compound	system	theory	remark	O 1s binding energy shift without final-state effects, relative to the O average in the defect-free film [eV]	O 1s BE shift (initial state only, same atom, defective minus pristine) [eV]
amorphous In-Ga oxide (In:Ga = 1:5)	O atom (bonded to 3 Ga; 3.50 Å from the defect) at an O vacancy (charge +2; the missing O was bonded to 3 Ga; nearest metals Ga at 1.9 Å, Ga at 2.2 Å, Ga at 2.8 Å, Ga at 3.0 Å and Ga at 3.3 Å)	DFT (r2SCAN)	not checked against measurements; a learned potential made the glass; includes a lasting rearrangement of the glass; without the cell's charged background, about 0.2 eV higher per unit of positive charge; with the core hole its sign may differ	0.29	-0.02
amorphous indium gallium zinc oxide with an atomic ratio of In:Ga:Zn = 3:1:1	O atom (bonded to 1 In and 2 Zn; 3.64 Å from the defect) at interstitial H (charge -1; as a hydroxyl; nearest metals Zn at 2.4 Å, In at 2.6 Å, Ga at 2.6 Å, In at 2.7 Å and In at 2.9 Å)	DFT (r2SCAN)	not checked against measurements; a learned potential made the glass; metals trap two of the electrons, and in HSE06 such forms are almost never as stable as charge +1; includes a lasting rearrangement of the glass; without the cell's charged background, about 0.2 eV higher per unit of positive charge; with the core hole its sign may differ	-0.18	0.14
non-crystalline InGaZnO₄	O atom (bonded to 2 In and 2 Ga; 2.78 Å from the defect) at an O vacancy (charge +2; the missing O was bonded to 2 In and 2 Ga; nearest metals In at 2.2 Å, Ga at 2.3 Å, Ga at 2.4 Å, In at 2.7 Å and Ga at 3.3 Å)	DFT (r2SCAN)	not checked against measurements; a learned potential made the glass; without the cell's charged background, about 0.2 eV higher per unit of positive charge; with the core hole its sign may differ	0.36	0.35
amorphous ternary oxide containing indium and zinc in a mole ratio of 1 to 3	O atom (bonded to 4 Zn; 2.69 Å from the defect) at interstitial H (charge +1; as a hydroxyl; nearest metals Zn at 2.3 Å, Zn at 2.5 Å, Zn at 2.5 Å, Zn at 2.5 Å and In at 2.6 Å)	DFT (r2SCAN)	not checked against measurements; a learned potential made the glass; without the cell's charged background, about 0.2 eV higher per unit of positive charge; with the core hole its sign may differ	-0.15	0.10
amorphous Ga-Zn oxide (Ga:Zn = 1:2)	O atom (bonded to 2 Ga and 1 Zn; 3.61 Å from the defect) at an O vacancy holding one H (charge +1; as H on metal; the missing O was bonded to 1 Ga and 3 Zn; nearest metals Ga at 1.8 Å, Zn at 2.3 Å, Zn at 2.4 Å, Zn at 2.5 Å and Zn at 3.6 Å)	DFT (r2SCAN)	not checked against measurements; a learned potential made the glass; without the cell's charged background, about 0.2 eV higher per unit of positive charge; with the core hole its sign may differ	0.13	0.03
amorphous ternary oxide containing indium and gallium in a mole ratio of 2 to 1	O atom (bonded to 2 In and 1 Ga; 3.13 Å from the defect) at an O vacancy (charge +2; the missing O was bonded to 3 Ga; nearest metals Ga at 2.2 Å, Ga at 2.5 Å, Ga at 2.6 Å, Ga at 2.8 Å and Ga at 3.1 Å)	DFT (r2SCAN)	not checked against measurements; a learned potential made the glass; the structure isn't a minimum in HSE06; without the cell's charged background, about 0.2 eV higher per unit of positive charge; with the core hole its sign may differ	-0.19	0.21
amorphous ternary oxide containing indium and zinc in a mole ratio of 1 to 2	O atom (bonded to 2 In and 2 Zn; 2.94 Å from the defect) at interstitial H (charge -1; as a hydroxyl; nearest metals Zn at 2.5 Å, Zn at 2.5 Å, In at 2.7 Å, In at 2.9 Å and Zn at 3.0 Å)	DFT (r2SCAN)	not checked against measurements; a learned potential made the glass; it may ionize in a larger cell; metals trap two of the electrons, and in HSE06 such forms are almost never as stable as charge +1; includes a lasting rearrangement of the glass; without the cell's charged background, about 0.2 eV higher per unit of positive charge; with the core hole its sign may differ	0.07	0.14
amorphous ternary oxide containing indium and zinc in a mole ratio of 2 to 1	O atom (bonded to 2 In and 1 Zn; to 2 In and 2 Zn without the defect; 2.56 Å from the defect) at an O vacancy (charge +2; the missing O was bonded to 4 In and 1 Zn; nearest metals Zn at 2.3 Å, In at 2.4 Å, In at 2.4 Å, In at 2.5 Å and In at 2.8 Å)	DFT (r2SCAN)	not checked against measurements; a learned potential made the glass; includes a lasting rearrangement of the glass; without the cell's charged background, about 0.2 eV higher per unit of positive charge; with the core hole its sign may differ	0.02	-0.09